Simulation summary

Task: estimate the DFT (r2SCAN) result for CdSiAsP (space group Cc) (at 600 K).
Answer: cubic-to-harmonic force ratio in percent at classical thermal displacements 24, four-phonon scattering as a percentage of all scattering of heat-carrying phonons 18 and Wigner coherence term as a percentage of total κL 2

Q: What does DFT (r2SCAN) give for SrB₄S₇ (space group Pmn2₁) (at 600 K)?
A: The cubic-to-harmonic force ratio in percent at classical thermal displacements is 19, the four-phonon scattering as a percentage of all scattering of heat-carrying phonons is 14 and the Wigner coherence term as a percentage of total κL is 19.

Q: What does DFT (r2SCAN) give for GaRuF₆ (space group R3̄)?
A: The phonon cutoff frequency is 644 cm⁻¹, the maximum ωLO(Γ) is 643 cm⁻¹, the phonon band centre is 308 cm⁻¹, the TD derived from the average phonon frequency is 592 K, the max. phononic bandgap width is 21 cm⁻¹ and the energy of zero-point lattice vibrations is 57.4 meV atom⁻¹.

Q: What does r²SCAN+U give for MgCo₂O₄ (space group Fd3̄m)?
A: The electronic part of the relative permittivity (εel) is 5.20, the ε_ionic is 3.20, the refractive index (RI) is 2.28, the birefringence magnitude is 0.000, the reflectivity below the band gap is 0.152 and the optical polarizability is 9.21 Å³ per formula unit.

Q: What does DFT (r2SCAN) give for CoCrS₃ (space group P2₁/m) (at 600 K)?
A: The median speed of heat-carrying phonons along the lowest-κ direction is 2.1 km/s and the median heat-carrier lifetime in the least thermally conductive direction is 11 ps.

Task: estimate the DFT (r2SCAN) result for YZn12 (space group I4/mmm).
Answer: room-temperature resistivity 10.0 μΩ cm

Q: What does DFT (r2SCAN) give for AgBi₂RuO₈ (space group Cmmm)?
A: The centroid of the Ag-projected phonon DOS is 158 cm⁻¹, the centroid of the Bi-projected phonon DOS is 127 cm⁻¹, the centroid of the Ru-projected phonon DOS is 240 cm⁻¹ and the centroid of the O-projected phonon DOS is 368 cm⁻¹.

Task: estimate the r²SCAN+rVV10 result for CaLaAgTe₂Se (space group Cmcm) (at 300 K).
Answer: frequency at 50% cumulative lattice thermal conductivity for 100 nm grains 41 cm⁻¹ and frequency at 90% cumulative lattice thermal conductivity for 100 nm grains 121 cm⁻¹

Task: estimate the r²SCAN+U result for ZnIn₂CrO₆ (space group P1) (at 300 K).
Answer: lattice thermal conductivity (κl) along [100] 5.1 W/m-K, κL along b 5.2 W/m-K and c-axis lattice thermal conductivity 5.1 W/m-K

Q: What does DFT (r2SCAN) give for Zr₂Zn₃Ga₃ (space group Pmmm)?
A: The plasma energy ħω_p along a is 5.5 eV, the ħω_p,b is 5.4 eV and the Drude plasma energy ħω_p in the c direction is 5.2 eV.

Task: estimate the DFT (r2SCAN) result for Ag3NSeO3 (space group R3c) (at 300 K).
Answer: upper cut-off frequency enclosing 50% of the integrated spectral thermal conductivity κ(ω) 35 cm⁻¹ and upper cut-off frequency enclosing 90% of the integrated spectral thermal conductivity κ(ω) 206 cm⁻¹

Q: What does HSE06 + spin-orbit coupling give for holes in Ir2S3 (space group Pbcn)?
A: The peak τ-scaled power factor σS²/τ at 300 K is 6.7 ×10¹⁰ W/(m K² s), the peak τ-scaled power factor σS²/τ at 600 K is 20 ×10¹⁰ W/(m K² s) and the peak τ-scaled power factor σS²/τ at 900 K is 33 ×10¹⁰ W/(m K² s).

Q: What does DFT (r2SCAN) give for CaAgAsO₄ (space group Cmcm) (at 300 K)?
A: The κph is 2.9 W/m-K, the monoisotopic lattice thermal conductivity is 2.9 W/m-K, the κL at 100 nm grain size is 2.5 W/m-K, the thermal diffusivity of the lattice is 1.3 mm²/s, the CV/V is 2.34 MJ/(m³ K) and the anharmonic linewidth/frequency (heat-capacity-weighted, %) is 4.1.

Q: What does DFT (r2SCAN) give for Pd₇Se₄ (space group P2₁2₁2) (at 300 K) (remark: metallic, and in good metals electrons carry most of the heat; the lattice part leaves out scattering by electrons, so may be too high)?
A: The electron thermal conductivity ke at 300 K (WF law) is 7.9 W/m-K, the intragranular κ_lat along the a axis (grain size 100 nm) is 1.0 W/m-K, the grain-interior phonon thermal conductivity parallel to b at 100 nm grain size is 1.2 W/m-K and the lattice thermal conductivity along the c axis within a single 100 nm grain is 1.5 W/m-K.

Task: estimate the r²SCAN + spin-orbit coupling result for electron transport in Pb₂Se₅ (space group P1) (remark: The undoped crystal's own electrons and holes change the coefficient by 10 μV/K or more up to 10¹⁸ per cm³ at 300 K, up to 10¹⁹ at 600 K and up to 10²⁰ at 900 K, and the second set's often at heavier doping and lower temperature too. Those values hang on the gap, and on giving electrons and holes the same relaxation time. r2SCAN usually makes a gap too narrow. HSE06 gives these bands a gap of 0.59 eV).
Answer: thermopower at 300 K for a doping level of 1e+18 cm⁻³ -488 μV K⁻¹, thermopower at 300 K for a doping level of 1e+19 cm⁻³ -328 μV K⁻¹, thermopower at 300 K for a doping level of 1e+20 cm⁻³ -162 μV K⁻¹ and thermopower at 300 K for a doping level of 1e+21 cm⁻³ -30 μV K⁻¹

Task: estimate the DFT (r2SCAN) result for Ag₆GeO₄(SO₄) (space group I4₁/amd) (remark: may be too low, without LO-TO splitting).
Answer: phonon cutoff frequency 1086 cm⁻¹